PBEsol ΔSCF on r2SCAN+rVV10 geometries predicts that a C atom (in C3H9Si; bonded to 3 H and Si; one of 3 alike) of the adsorbed product of the step SiMe3(NMe2) → SiMe3* + NMe2* on pristine Rh(111) (coverage 1.01 × 10¹⁴ cm⁻²) (remark: not checked against measurements; the product may have lower forms) has a core-level C 1s binding-energy shift (relative to C bonded to 3 H and Si in gaseous SiMe3(NMe2), after adding the adsorbate-free surface's work function) of -1.20 eV.